Computed values

| crystal | system | theory | remark | result |
|---|---|---|---|---|
| isolated system of one neutral palladium atom and one neutral bismuth atom | lowest-energy electronic solution found, classical scattering integral over the repulsive part of the pair potential, Pd impact on Bi at rest, energy as E<sub>lab</sub> | scalar-relativistic r²SCAN | not checked against measurements | stopping cross section due to elastic nuclear collisions at 151 eV 389 eV Å²; stopping cross section due to elastic nuclear collisions at 453 eV 774 eV Å²; stopping cross section due to elastic nuclear collisions at 1509 eV 1490 eV Å²; stopping cross section due to elastic nuclear collisions at 4528 eV 2500 eV Å² |
| zincblende SiGe | Si<sub>i</sub> defect, an ordered alloy, charge -1, spin 1/2, about C1 symmetry, nucleus: Si with 4 Ge at 2.38 to 2.40 Å, 5.17 Å from the atom with the most spin, the higher in isotropic coupling's size of 2 such | HSE06 hybrid DFT | the state is in doubt; probably depends on the cell's size; the isotropic part lacks core polarization | weakest principal silicon-29 hyperfine coupling -40.9 MHz; intermediate-magnitude principal value of the ²⁹Si hyperfine tensor -41.0 MHz; ²⁹Si HF tensor principal value A<sub>ii</sub> (largest in magnitude) -42.5 MHz |
| gaseous Co(OAc) | name: (acetato)cobalt | ωB97M-V//ωB97X-D3(BJ) | not checked against measurements; spin-contaminated | anion VDE (rearranged anion structure) 1.70 eV |
| a-TiO<sub>2</sub> with an OH site density of 4.1 sites/nm² | reaction O-H* + Ru(EtCp)2 → O-Ru(EtCp)* + EtCpH (Ru(EtCp)2 = bis(ethylcyclopentadienyl)ruthenium) at a full inhibitor layer of acetylacetone (enol) (bound by Hacac + OH* → C5H7O2* + H2O; 2.0 per nm²), less one molecule per cell,, 10 Pa gas pressure, 1.46 nm² cell | transition-state theory on r²SCAN+rVV10 | not checked against measurements; one patch of a glass that a learned potential made; with estimated vibrations | log₁₀ of the net reaction rate per surface site (s⁻¹) at 150 °C, side reactions ignored -19.8; log₁₀ of the net reaction rate per surface site (s⁻¹) at 250 °C, side reactions ignored -16.3; log₁₀ of the net reaction rate per surface site (s⁻¹) at 350 °C, side reactions ignored -14.0 |
| Si-rich hydrogenated amorphous silicon nitride (a-SiN:H, 13 at.% H, Si<sub>52</sub>N<sub>56</sub>H<sub>16</sub> supercell) | reaction Si-Si + H2O → Si-OH + H-Si of one molecule with one Si-Si bond, minimum encountered when sampling such bonds | r²SCAN on r²SCAN+rVV10 geometries | the same calculation in r2SCAN+rVV10 missed its lab check on reaction energies; the glass is a bond-switching model | energy of reaction from the separated gas molecule and glass, negative when energetically favored -2.84 eV |
| amorphous In-Ga-Zn oxide (In:Ga:Zn = 1:3:6) | O vacancy (charge +1; the missing O was bonded to 1 Ga and 3 Zn; nearest metals Ga at 1.7 Å, Zn at 2.1 Å, Zn at 2.4 Å, Zn at 2.7 Å and Zn at 3.3 Å) | HSE06 on r²SCAN geometries | not checked against measurements; a learned potential made the glass; this form is never the stable one in HSE06 | root-mean-square width of the entire electron spin resonance spectrum arising from indium, gallium and hydrogen hyperfine interactions 116.7 mT; standard deviation σ of the entire In, Ga and H hyperfine pattern in ESR after removing the nucleus with the largest contribution 14.3 mT; spin-density participation ratio normalised to a cell of about 150 atoms 0.033 |
| gas-phase ion-pair formation e⁻ + Ru(allyl)Cl(CO) → Ru(allyl)(CO)⁺ + Cl⁻ + e⁻ | - | r²SCAN-D4//ωB97X-D3(BJ) | not checked against measurements | 0 K thermochemical limit for the reaction 7.61 eV |
| SrTiO<sub>3</sub> (perovskite) | (110) film at -3% biaxial strain, space group Imm2, pseudocubic axes a ≤ b, single domain at 0 K and fixed strain | DFT (PBEsol) | the same calculation in r2SCAN+rVV10 missed its lab check; functionals disagree on whether it's polar; seems to include a switch that may be irreversible; the cell is polar, so this may be a frozen ferroelectric's response; omits the quantum motion that keeps real SrTiO3 non-polar | secant permittivity along the film normal between ±1 MV/cm 274; field-induced polarization perpendicular to the film at 1 MV/cm, for the stiffer field polarity 10.63 μC cm⁻²; energy-storage density W at 1 MV/cm normal to the film in the stiffer sense 4.43 J/cm³ |
| (10-14) surface of NiCl<sub>2</sub> | reaction NiI* + Cl* + HI(g) → NiI2* + HCl(g) at a top Ni atom (originally bonded to 5 Cl), 1.44 nm^2 surface supercell | r²SCAN+rVV10 | not checked against measurements | reaction energy of the ligand uptake step -0.11 eV |
| isolated system of one neutral lithium atom and one neutral gallium atom | lowest electronic state found, classical scattering, repulsive part of the potential, vs. center-of-mass energy | scalar-relativistic Hartree-Fock | not checked against measurements | cross section for momentum transfer at an energy of 100 eV 1.64 Å²; cross section for momentum transfer at an energy of 300 eV 0.828 Å²; cross section for momentum transfer at an energy of 1000 eV 0.324 Å²; cross section for momentum transfer at an energy of 3000 eV 0.124 Å² |
| Mo(PF<sub>3</sub>)<sub>6</sub>(g) + 2/3 Si<sub>3</sub>H<sub>8</sub>(g) → MoSi<sub>2</sub>(s) + 6 PF<sub>3</sub>(g) + 8/3 H<sub>2</sub>(g) | - | r²SCAN+rVV10//rev-vdW-DF2 | this method missed its lab check, putting depositions too far uphill | ΔE<sub>el</sub> for the reaction 2.40 eV; reaction Gibbs energy at 200 °C with all gaseous species at partial pressures of 1 bar -2.91 eV; reaction Gibbs energy at 300 °C with all gaseous species at partial pressures of 1 bar -3.91 eV; reaction Gibbs energy at 400 °C with all gaseous species at partial pressures of 1 bar -4.89 eV |
| slab model of the tetragonal Hf<sub>0.5</sub>Zr<sub>0.5</sub>O<sub>2</sub> (101) surface (P42/nmc, free-standing, 5 cation layers) | indexed with a = 3.6 Å, b = 3.6 Å, c = 5.2 Å, alternating Hf/Zr layers, no adsorbates | one-shot HSE06 on r²SCAN+rVV10 orbitals and geometries | not checked against measurements; the k-mesh can miss a band edge | electron affinity from the bulk CBM, averaged over both surfaces 2.31 eV |
| the aqueous conversion of [Cu(HO2)(H2O)4]⁺ (square pyramidal, doublet, ligand bound by 1 O, protonated at O) to [Cu(HO2)(H2O)3]⁺ (square planar, doublet, ligand bound by 1 O, protonated at O) | balanced by liquid water; ligand, in any protonation state: peroxide | ωB97M-V/SMD//B3LYP-D4 with no outer waters | not checked against measurements | standard Gibbs energy difference (products − reactants) at 25 °C 7.5 kJ mol⁻¹ |
| amorphous Ga-Zn oxide (Ga:Zn = 1:1) | Ga atom (bonded to 4 O; 3.44 Å from the defect) at interstitial H (charge -1; as H on metal; nearest metals Ga at 1.6 Å, Zn at 2.4 Å, Ga at 3.0 Å, Ga at 3.2 Å and Zn at 3.3 Å) | r2SCAN meta-GGA | such values missed their lab check; a learned potential made the glass; usually not the lowest form at this charge | ⁷¹Ga QCC (C_Q) -13.7 MHz; EFG asymmetry parameter η 0.84 |
| Ge–Ge oxidation in GeH(GeH<sub>3</sub>)<sub>2</sub>–GeH<sub>3</sub> (Ge cluster model) by CH3CO3H(aq) | 3 extra explicit waters, c(etchant) = 1 mol/L, oxidation in one step | B3LYP-D4/C-PCM | this method missed its lab check; B3LYP-D4 and ωB97M-V disagree, so the saddle may be misplaced; ωB97M-V's barriers for Ge and SiGe are far above those from measured etch rates | free-energy increase ΔG at 25 °C between the two states identified by ωB97M-V as setting the barrier 114.9 kJ mol⁻¹ |
| a-SiO<sub>2</sub> with an OH site density of 4.1 sites/nm² | reaction O-H* + Hf(NMe2)4 → O-Hf(NMe2)3* + HNMe2 (Hf(NMe2)4 = tetrakis(dimethylamido)hafnium) at a full inhibitor layer of trimethoxy(phenyl)silane (bound by SiPh(OMe)3 + H* → SiC8H11O2* + CH4O; 2.1 per nm²), simulation cell cross-section 1.45 nm² | r²SCAN+rVV10 | one patch of a glass that a learned potential made; the slab has a lower form | TS bond length of the reacting H–N pair 1.45 Å; TS bond length of the reacting Hf–O pair 3.29 Å; TS bond length of the reacting O–H pair 1.10 Å; TS bond length of the reacting Hf–N pair 2.17 Å |
| isolated system of one neutral oxygen atom and one neutral selenium atom | lowest electronic state found, classical scattering, repulsive part of the potential, vs. center-of-mass energy | scalar-relativistic r²SCAN | not checked against measurements | cross section for momentum transfer at an energy of 100 eV 2.49 Å²; cross section for momentum transfer at an energy of 300 eV 1.50 Å²; cross section for momentum transfer at an energy of 1000 eV 0.701 Å²; cross section for momentum transfer at an energy of 3000 eV 0.313 Å² |
| cyclo[CH<sub>2</sub>CH<sub>2</sub>CH<sub>2</sub>CH<sub>2</sub>CH<sub>2</sub>CH<sub>2</sub>CH<sub>2</sub>CH<sub>2</sub>]* → cyclo[CH<sub>2</sub>CH<sub>2</sub>CH<sub>2</sub>CH<sub>2</sub>CH<sub>2</sub>CH<sub>2</sub>CH<sub>2</sub>CH]* + H* on Rh(211) | - | RPBE//rev-vdW-DF2 | - | E<sub>TS</sub> relative to the gas-phase reactant 1.00 eV |
| oxygen-deficient ferroelectric o-phase ZrO<sub>2</sub> (Pca2_1), uncompensated, O-site vacancy fraction 3.12% | unstressed, Zr<sub>32</sub>O<sub>62</sub> simulation cell, polarization switching of 32 f.u. along the lowest unconstrained path identified | DFT (PBEsol) | not checked against measurements; a path that begins at a vacancy wasn't tried | activation barrier for ferroelectric switching 43.8 meV per formula unit |
| free-standing (010) slab of polar orthorhombic (Pca21) ZrO<sub>2</sub> with 6 cation layers | c as the polar axis, uptake of 2 NH<sub>3</sub> per surface in a 27 Å² cell | r²SCAN+rVV10 | the same calculation in HSE06 missed its lab check; sensitive to the arrangement of H; the k-mesh can miss a band edge | ionization energy (IE) from the bulk VBM to the mean vacuum level of the two faces 5.33 eV |
| amorphous HfO2 | one H2 molecule | r²SCAN on r²SCAN+rVV10 geometries | not checked against measurements; a learned potential made the glass; for the intact gas, which may also react with the glass; in some cells the gas reacts beyond the saddle, or a lower path may be missing | activation energy for permeation, from the gas phase to the top of the easiest path through the glass (median of 5 cells) 2.06 eV; energy barrier for diffusion along the easiest path through the glass (highest point minus lowest-energy site, median of 5 supercells) 1.82 eV |
| gaseous NiCp⁻ | triplet, anion of: (cyclopentadienyl)nickel | ωB97M-V//ωB97X-D3(BJ) | the singlet is spin-contaminated, so the true gap is probably about twice this; a ground state's spin is unsure | singlet energy relative to the triplet (without ZPE) 0.06 eV |
| Mo(111) slab with a CH adsorbate layer | cell cross-section 1.2 nm^2 | RPBE//rev-vdW-DF2 | the surface itself rearranges | average formation energy per adsorbate at a coverage of 13.3 nm⁻², relative to gas-phase CH<sub>4</sub> and H<sub>2</sub> 1.64 eV |
| CH<sub>2</sub>CCCCH<sub>2</sub> surface species on ScSi(010) with Sc and Si in the topmost layer (axis lengths c < a < b) | - | optB88-vdW//rev-vdW-DF2 | the same calculation in rev-vdW-DF2 missed its lab check | E<sub>ads</sub> (negative if bound) -3.44 eV; formation energy w.r.t. CH<sub>4</sub>(g) + H<sub>2</sub>(g) 5.58 eV |